formula & space group & theory & imaginary part of the interband dielectric function at 3 eV & imaginary part of the interband dielectric function at 5 eV \\
\hline
La3Rh8Bi & R3m & DFT (r2SCAN) & 18 & 9.8 \\